crystal & space group & case & theory & remark & result \\
\hline
HfZrO4 & Pc & C on O's site next to Si on Hf's site, polar orthorhombic phase, Hf and Zr in alternate (001) planes, charge +1, spin 1/2, on the O site with 2 Hf and 1 Zr at a mean 2.11 Å, about C1 symmetry, nucleus: Zr with 7 O at 2.02 to 2.87 Å and 1 C at 2.45 Å, 2.45 Å from the atom with the most spin & PBEsol on HSE06 geometries & the sign means little, as η is near 1 & quadrupolar coupling constant of ⁹¹Zr 30.8 MHz \\
non-polar orthorhombic (Pbcn) HfO2 with Al on 6.25% of the cation sites and Nb on 6.25% of the cation sites & - & clamped to the polar phase's (001) plane at 0% biaxial strain, in its own lowest orientation, one quasi-random Hf28Al2Nb2O64 cell & r2SCAN+rVV10 & - & ECN of O 2.9; average bond length of O 2.075 Å \\
Q³ α-cristobalite SiO2(101) surface (4.9 SiOH nm⁻²) & - & band of the bend of CH bonded to two C and Ir (mixed with the skeletal bend at CH bonded to two C and Ir; rock of CH2 bonded to two C; the 5th highest in wavenumber of 5 such; one mode per cell) at the reacting site after the step O-H* + Ir(MeCp)(chd) → O-Ir(chd)* + MeCpH (chd = 1,3-cyclohexadiene), 1.6 nm² per periodic cell & DFT (PBEsol) & not checked against measurements; the product may have lower forms; rough, from few k-points & total in-plane IR intensity per cell (both components added) 2.4 km/mol \\
Nb2N & P-31m & dissolved Na, rich limits set by the pure elements or spontaneous vacancies, ignoring other compounds & r2SCAN meta-GGA & this method missed its lab check & Q (V_Nb mechanism, equilibrium, Nb-rich, from the most stable site) 6.18 eV; equilibrium activation energy for diffusion by the Nb vacancy mechanism, relative to its most stable site (N-rich limit) 4.60 eV \\
4H-SiC & P63mc & vanadium (V, which isn't a vacancy) on Si's site next to interstitial F, 4H polytype, charge -1, spin 1/2, on the hexagonal site of Si, about Cs symmetry, nucleus: V with 1 F at 1.89 Å and 4 C at 1.99 to 2.03 Å, part of the defect and with the most spin & HSE06 hybrid DFT & a mean over unlike nuclei or directions & N↑ − N↓ in the atom's Voronoi cell 1.038 electrons; s-orbital spin population in the atom's PAW sphere 0.009 electrons; N_p↑ − N_p↓ in the atom's PAW sphere 0.001 electrons; N_d↑ − N_d↓ in the atom's PAW sphere 1.019 electrons \\
amorphous Al2O3 on cubic bixbyite In2O3(001) & - & O atom (bonded to 1 W at 1.76 Å and 1 In at 2.25 Å with an angle of 146°; bonded to the added W; 0.6 Å into the bixbyite In2O3 from the interface) at W on In's site with added H (charge +4; at the interface) in a stack & HSE06 ΔSCF & atoms' shifts narrowly missed their lab check; one small model of the interface; includes a wider rearrangement of the stack & core-level O 1s binding-energy shift (relative to the mean line inside the bixbyite In2O3 without the defect) 2.61 eV \\
alpha-alumina & - & interstitial lithium atom (Li(i)), defect charge of +1 & PBEsol (partly with r2SCAN force constants) + T-matrix & not checked against measurements; the defect's scattering is probably a little low; a charged defect's resonance can depend on the cell's size & f_res,min from the phonon scattering phase shifts, sharp or broad resonance 11 THz \\
monoclinic zirconia & - & selenium substitutional on oxygen (Se(O)), 3-fold Zr-coordinated O site, mean distance 2.09 Å, total magnetic moment 0 μB for q = +4 and 1 μB for q = +3, metastable configuration for q = +4 & HSE06 + one-dimensional multiphonon theory & it has rearranged away from the named sites; one charge is never the lowest (negative U); other routes probably dominate; depends on where the coupling is taken; such values missed their lab check badly, and real capture can be far faster & electron capture cross section by direct multiphonon emission at 300 K for the defect in charge state +4 1.2e-19 cm²; electron capture cross section by direct multiphonon emission at 150 K for the defect in charge state +4 9.2e-20 cm²; electron capture cross section by direct multiphonon emission at 450 K for the defect in charge state +4 3.1e-19 cm²; nonradiative electron capture coefficient at 300 K, direct multiphonon emission, for a center initially in charge state +4 7.8e-13 cm³/s; thermal activation energy of σ_n near 300 K, electron capture at q = +4 0.04 eV \\
adsorbed Si2H6 on the mixed Ru/Si-terminated (110) surface of CsCl-type RuSi with a precoverage of 14.4 Si atoms per nm² & - & slab cell with a surface area of 0.97 nm² & r2SCAN+rVV10//rev-vdW-DF2 & the same calculation in rev-vdW-DF2 missed its lab check on clean surfaces & adsorption energy, with more negative values meaning stronger binding -0.35 eV \\
O vacancy with added 2 F near the interface of amorphous Al2O3 on SnO(001) & - & 1.1 Å deep in a-Al2O3, measured from interface 1 & r2SCAN+rVV10 & one site in one model; not checked against measurements & −ΔE for the capture of 2 free F atoms, with q = 0 before and after capture 12.99 eV; binding energy vs. 2 free F atoms (bound if > 0), Fermi energy at the valence-band maximum of SnO 12.99 eV; energy gained on binding 2 isolated fluorine atoms, Fermi level at mid-gap of SnO 12.99 eV; binding energy of 2 F atoms with respect to free atoms, positive for bound, Fermi level at the SnO conduction-band edge 12.99 eV \\
interstitial H in amorphous In-Al-Zn oxide (In:Al:Zn = 3:1:2) & - & 154-atom sample no. 2, Fermi level at the conduction band minimum, against ½H2 & HSE06 hybrid DFT & a learned potential made the glass; not checked against measurements; includes a lasting rearrangement of the glass & E_form at the most stable site (OH beside 2 trapped e⁻, q = -1) -0.21 eV \\
polar orthorhombic HfO2 (space group 29) with cation-site Tb at 18.8% and compensating O vacancies on 4.69% of the O sublattice & - & fully relaxed (zero stress), one Hf26Tb6O61 SQS realization, single ferroelectric domain, Voigt axes 1 ∥ long lattice vector and 3 ∥ P counted from fluorite & r2SCAN+rVV10 & not checked against measurements; the polar phase is strongly distorted & elastic modulus C44 77 GPa; elastic modulus C55 65 GPa; elastic modulus C66 82 GPa \\
(2×1)-reconstructed Si(100) surface with each dimer atom capped by one H & - & V atom (in Cl2OV; bonded to O and 2 Cl, and to Si of the surface) of the adsorbed product of the step Si-H* + VOCl3 → Si-VOCl2* + HCl, adsorbate coverage of 0.85 per nm² & HSE06 ΔSCF on r2SCAN+rVV10 geometries & its lab check passed, but had no case like this; its calibration, in a metal, may not carry over; the product may have lower forms; less sure, as electrons probably drifted into a level that the hole pulls down; less sure for a transition metal in a compound & V 2p3/2 binding energy (referenced to the vacuum level of the adsorbate-free surface, calibrated to one measured line) 519.73 eV \\
amorphous InGaZnO_x (In/Ga/Zn molar ratio 4/1/1) & - & Zn atom (bonded to 4 O at 1.84 to 2.05 Å), defect-free quenched configuration #6 & HSE06 on r2SCAN geometries & such values missed their lab check; a learned potential made the glass & C_Q (e²qQ/h) of ⁶⁷Zn -30.0 MHz \\
S3 Se1 Zn4 & P-43m & platinum substitutional on zinc (Pt(Zn)), ordered alloy & DD-RSH-CAM & - & nearest-neighbour Pt–S distance, charge state -1 2.28 Å; distance of the Pt atom from the lattice site, charge -1 0.73 Å; nearest-neighbour Pt–S distance, charge state -2 2.34 Å; distance of the Pt atom from the lattice site, charge -2 0.83 Å \\
bare Co(0001) surface & - & surface Co atom (bonded to 9 Co, and to Cl of the adsorbate; 0.1 Å above the adsorbate-free surface's top heavy atom; one of 4 alike) beside intact adsorbed WCl5, adsorbate coverage of 1.19 per nm² & RPBE ΔSCF on r2SCAN+rVV10 geometries & its lab check passed, but had no case like this; its calibration, in a metal, may not carry over; about the mean of a spin-split line & Co 2p3/2 BE (vs. E_F, one-point calibration to experiment) 778.05 eV \\
the first transition state in the aqueous cleavage of the Ti-O bond of Ti(OH)3-OTi(OH)3 (a cluster model of TiO2) by HF2⁻ & - & 3 further explicit waters, etchant at 1 mol/L, a path on which the metal first binds the new group; at this point: Ti-F forms & B3LYP-D4/C-PCM & - & r(Ti–O_leaving) 1.781 Å; imaginary-mode frequency ν_i (magnitude) 94 1/cm; Ti-F distance (forming bond) 2.703 Å; angle between the forming bond and the leaving-group bond 79 ° \\
polar orthorhombic (Pca21) Hf0.5Zr0.5O2 with Ca on 3.12% of the cation sites, compensating vacancies on 1.56% of the O sites and uncompensated vacancies on 1.56% of the O sites & - & stress-free, one quasi-random Zr16Hf15CaO62 cell & HSE06 hybrid DFT & not checked against measurements & direction-averaged clamped-strain static permittivity 23.5; ε_∞ (mean) 4.66; static dielectric tensor component ε_11 at fixed strain, with 1 along the long axis a 20.7; ε_b at fixed strain (static) 24.8; static dielectric constant parallel to the polarization axis c at constant strain 25.1 \\
the reaction SiH3Cl* → SiH2Cl* + H* on Si-terminated tetragonal WSi2(112) precovered with 12.9 O per nm² & - & 1.24 nm² cell & r2SCAN+rVV10//rev-vdW-DF2 & the same calculation in rev-vdW-DF2 missed its lab check on clean surfaces' barriers; the surface itself rearranges; it may split as it lands; may include a further rebuilding of the surface & activation energy (E_a) relative to the adsorbed reactant state 1.18 eV \\
zinc-blende GeSi & - & rhodium substitutional on silicon (Rh(Si)), ordered cell, neutral defect with 1 unpaired spin, defect density 1e20 cm⁻³ & HSE06 (partly with r2SCAN force constants) + T-matrix and Boltzmann transport & the same calculation in r2SCAN missed its lab check; leaves out scattering by the defect's spin or reorientation; rough, as its electronic state depends on the k-points; the real, disordered material conducts heat much less well & mean defect-induced phonon scattering rate at 0.5 THz 0.77 ns⁻¹; mean defect-induced phonon scattering rate at 1 THz 90 ns⁻¹; mean defect-induced phonon scattering rate at 1.5 THz 110 ns⁻¹; mean defect-induced phonon scattering rate at 2 THz 100 ns⁻¹; mean defect-induced phonon scattering rate at 3 THz 90 ns⁻¹; mean defect-induced phonon scattering rate at 4 THz 88 ns⁻¹ \\
rhombohedral Sb2Te3 & R-3m & interstitial B & HSE06 hybrid DFT & an unsure finite-size correction; a charge may not be stable; a lower state may be missing; spin-orbit coupling matters here, and is left out; this method missed its lab check & charge-state transition level (+/3+) referenced to the VBM 0.12 eV \\
GaAs(110) slab, initially bare, with F surface coverage of 17.7 atoms per square nanometre & - & removal of one surface atom as AsF3(g), 1.35 nm² slab cell & HSE06//r2SCAN+rVV10 & not checked against measurements; a rebuilt layer, which a real surface needn't reach; an upper bound & E_removal (easiest site found, any ligands from the surface) 0.71 eV \\
zinc-blende boron arsenide & - & sodium substitutional on boron (Na(B)), 1×10²⁰ cm⁻³ defects in the -2 charge state, Na displaced on relaxation into an interstitial–vacancy-like pair, without phonon–carrier scattering & PBEsol (partly with r2SCAN force constants) + T-matrix and Boltzmann transport & the same calculation in r2SCAN missed its lab check on dopants that give free carriers; from a small supercell, whose images affect the defect strongly; rough, as a distortion around the defect is nearly unstable & avg. phonon-defect scattering rate (ΔIFC only, f = 1.5 THz) 3.5 ns⁻¹; avg. phonon-defect scattering rate (ΔIFC only, f = 2 THz) 84 ns⁻¹; avg. phonon-defect scattering rate (ΔIFC only, f = 3 THz) 140 ns⁻¹; avg. phonon-defect scattering rate (ΔIFC only, f = 4 THz) 140 ns⁻¹; avg. phonon-defect scattering rate (ΔIFC only, f = 6 THz) 94 ns⁻¹; avg. phonon-defect scattering rate (ΔIFC only, f = 8 THz) 87 ns⁻¹ \\
amorphous Ga-Zn-O with Ga:Zn = 1:5 & - & Ga atom (bonded to 4 O; 2.86 Å from the defect) at an O vacancy holding one H (charge +1; as H on metal; the missing O was bonded to 2 Ga and 1 Zn; nearest metals Ga at 1.7 Å, Zn at 2.0 Å, Ga at 2.9 Å, Zn at 3.1 Å and Ga at 3.4 Å) & HSE06 on r2SCAN geometries & such values missed their lab check; a learned potential made the glass & C_Q (e²qQ/h) of ⁷¹Ga -19.1 MHz \\
C-type scandium oxide & - & vacancy–zirconium defect pair (Va(Sc)–Zr(Sc)), at the global minimum of its migration energy profile & HSE06 hybrid DFT & a rival form or path lies close; not checked against measurements & lowest eigenvalue of the elastic dipole tensor in charge state -2, with the Fermi level at the VBM (positive for lattice expansion) 7.4 eV; intermediate principal value of the elastic dipole tensor (positive = expansive) for charge state -2, Fermi level at the VBM 8.4 eV; maximum eigenvalue of the elastic dipole tensor P_ij for q = -2 and E_F = E_VBM (positive = expansive) 15.8 eV \\
iridium & Fm-3m & V randomly substituted for Ir, N_defects/N_sites = 2.9/100 & r2SCAN on PBEsol geometries & - & Fermi-level DOS per atom 0.85 states/(eV atom) \\
pristine Ag(111) surface & - & reaction CoCp(CO)2 → Co(C5H5)(CO)* + CO* (dissociative adsorption), in-plane supercell area 1.15 nm² & rev-vdW-DF2//r2SCAN+rVV10 & not checked against measurements & ΔE_ads before reaction (negative if bound) -0.52 eV; ΔE_rxn from the separated reactants to the product 0.13 eV; reaction energy ΔE, separated reactants → product, at the most favorable site found 0.06 eV \\
hydroxylated MgO(111) surface with 13.1 bridging OH groups per nm² & - & O atom (bonded to Mo; accepting an H bond from O; one of 2 alike) of intact adsorbed MoO2Cl2, adsorbate coverage of 1.09 per nm² & r2SCAN+rVV10 & a bond of the surface opens & bond length d(O-Mo) 1.70 Å; H-bond distance as acceptor, measured to the H on the donor O 1.91 Å; Δz above the uppermost heavy atom of the adsorbate-free surface 2.4 Å \\
amorphous In-Ga-O with In:Ga = 1:5 & - & O atom (bonded to 3 Ga; 2.55 Å from the defect) at interstitial H (charge -1; as H on metal; nearest metals Ga at 1.6 Å, Ga at 1.7 Å, Ga at 2.7 Å, Ga at 3.1 Å and Ga at 3.1 Å) & r2SCAN meta-GGA & such values missed their lab check; a learned potential made the glass; usually not the lowest form at this charge & ¹⁷O quadrupole coupling C_Q (eQV_zz/h) 5.82 MHz; asymmetry parameter of the nuclear quadrupole interaction 0.17 \\
Si-site V near the boundary between SiO2 and polar-face 4H-SiC & - & in 4H-SiC at a depth of 1.3 Å from its C-face (000-1) interface with SiO2 (no. 2), 4 C in the site's first shell & HSE06 hybrid DFT & one site in one model & total spin magnetic moment (q = -2) 1 Bohr magnetons; d_min of the V atom (bond to C, q = -2) 1.903 Å; IAO charge of the V atom, charge state -2 1.21 e; maximum Hirshfeld spin moment on a single atom (V), charge state -2 1.00 Bohr magnetons \\
gas-phase dissociative electron attachment e⁻ + PCl2(NEt2) → PCl2 + NEt2⁻ & - & - & CCSD(T)//ωB97X-D3(BJ) & not checked against measurements & 0 K thermochemical threshold energy 2.42 eV \\
CH3OH(a) → CH2OH(a) + H(a) on Ru(0001) precovered with 0.6 p-cymene/nm² & - & 1.59 nm² cell, cymene: p-cymene & r2SCAN+rVV10//rev-vdW-DF2 & not checked against measurements & reaction energy at infinite separation of the adsorbed species -0.31 eV \\